Simulation summary

Calculations on YBiCu2O2S2 (space group P4mm) with DFT-r2SCAN (remark: signs depend on the cell's orientation) yield a piezoelectric stress coefficient (e15) of -0.83 C/m², a piezoelectric stress coefficient (e31) of 0.10 C/m² and a piezoelectric stress coefficient (e33) of -0.43 C/m².
Calculations on HfV2O6 (space group Cm) with r²SCAN+U and HSE06 (remark: signs depend on the cell's orientation) yield a piezoelectric stress coefficient (e31) of -0.16 C/m², a piezoelectric stress coefficient (e32) of 0.67 C/m², a piezoelectric stress coefficient (e33) of 1.03 C/m² and a piezoelectric stress coefficient (e35) of 0.53 C/m².
With r²SCAN+rVV10 and r²SCAN, we obtain for Ga2Te2Se (space group Cc) (remark: signs depend on the cell's orientation) a piezoelectric stress coefficient (e31) of 0.02 C/m², a piezoelectric stress coefficient (e32) of -0.04 C/m², a piezoelectric stress coefficient (e33) of 0.25 C/m² and a piezoelectric stress coefficient (e35) of -0.02 C/m².
With r²SCAN and HSE06, we obtain for Y3RuO7 (space group Amm2) (remark: signs depend on the cell's orientation) a piezoelectric stress coefficient (e15) of 0.11 C/m², a piezoelectric stress coefficient (e24) of -0.09 C/m², a piezoelectric stress coefficient (e31) of 0.87 C/m², a piezoelectric stress coefficient (e32) of -0.83 C/m² and a piezoelectric stress coefficient (e33) of -3.28 C/m².
Calculations on alpha-lithium amide (space group I-4) with DFT-r2SCAN (remark: signs depend on the cell's orientation) yield a piezoelectric stress coefficient (e14) of 0.11 C/m², a piezoelectric stress coefficient (e15) of -0.12 C/m², a piezoelectric stress coefficient (e31) of 0.01 C/m² and a piezoelectric stress coefficient (e36) of -0.20 C/m².
Calculations on CrTaNbO6 (space group P42nm) with PBEsol+U (remark: signs depend on the cell's orientation) yield a piezoelectric stress coefficient (e15) of -0.02 C/m², a piezoelectric stress coefficient (e31) of 0.10 C/m² and a piezoelectric stress coefficient (e33) of -0.42 C/m².
Calculations on BaSb (space group P-62m) with r²SCAN+rVV10 and r²SCAN (remark: signs depend on the cell's orientation) yield a piezoelectric stress coefficient (e11) of -0.04 C/m².
Calculations on ZnBeSe2 (space group Pmn21) with DFT-r2SCAN (remark: signs depend on the cell's orientation) yield a piezoelectric stress coefficient (e15) of 0.14 C/m², a piezoelectric stress coefficient (e24) of -0.06 C/m², a piezoelectric stress coefficient (e31) of 0.08 C/m², a piezoelectric stress coefficient (e32) of -0.12 C/m² and a piezoelectric stress coefficient (e33) of -0.01 C/m².
Calculations on Mg2CdZn2Te5 (space group I-4m2) with r²SCAN+rVV10 and r²SCAN (remark: signs depend on the cell's orientation) yield a piezoelectric stress coefficient (e15) of -0.08 C/m² and a piezoelectric stress coefficient (e31) of -0.05 C/m².
With DFT-r2SCAN, we obtain for Zn3Se2S (space group Cc) (remark: signs depend on the cell's orientation) a piezoelectric stress coefficient (e31) of 0.03 C/m², a piezoelectric stress coefficient (e32) of 0.02 C/m², a piezoelectric stress coefficient (e33) of -0.05 C/m² and a piezoelectric stress coefficient (e35) of 0.00 C/m².
Calculations on Mg2InMoO6 (space group P1) with r²SCAN+U and HSE06 (remark: signs depend on the cell's orientation) yield a piezoelectric stress coefficient (e11) of 0.19 C/m², a piezoelectric stress coefficient (e12) of 0.61 C/m², a piezoelectric stress coefficient (e13) of 0.26 C/m², a piezoelectric stress coefficient (e14) of -0.01 C/m², a piezoelectric stress coefficient (e15) of 0.75 C/m² and a piezoelectric stress coefficient (e16) of -0.41 C/m².
With DFT-r2SCAN, we obtain for BeZnSi2P4 (space group I-4) (remark: signs depend on the cell's orientation) a piezoelectric stress coefficient (e14) of 0.11 C/m², a piezoelectric stress coefficient (e15) of -0.01 C/m², a piezoelectric stress coefficient (e31) of 0.01 C/m² and a piezoelectric stress coefficient (e36) of 0.11 C/m².